Calculated properties

Task: estimate the DFT (PBEsol) result for Ag substituting for S in orthorhombic InS [Pnnm] (1 in 16).
Answer: lattice parameter a 3.982 angstrom, lattice parameter b 11.14 angstrom, length of lattice vector c 3.951 angstrom, mean distance between the dopant and its 3 nearest neighbours 2.812 angstrom and change in average atomic volume -5.015 %

Task: estimate the HSE03 result for the (010) surface of In3AsS3 [Cm] (4.0 Å film) (remark: doubtful: it includes the strain energy of another functional's geometry).
Answer: E_surf 0.28 J/m^2

Task: estimate the r2SCAN meta-GGA result for a substitutional P impurity at the C site (PC) in Ni6Zn2C [P4/mmm, No. 123] (1 of 4 replaced) (remark: doubtful).
Answer: electronic density of states near the Fermi level (within about 0.4 eV) 0.632 states/eV per atom

Task: estimate the HSE06 hybrid DFT result for InAu3 [Fm-3m, No. 225] (remark: doubtful: it includes the strain energy of another functional's geometry).
Answer: alloy formation energy referenced to the Im-3m phases of gold and indium -139.7 meV atom⁻¹